Sc6RuGa2 in P-62m, (10-10) surface, 13.2 Å film
functional: DFT-r2SCAN
work function: 3.30 eV

nickel monosilicide in No. 59, (100) facet, 8.8 Å thick film
functional: DFT-PBEsol
work function: 4.84 eV
measured: NiSi (Pnma): work function 4.82 eV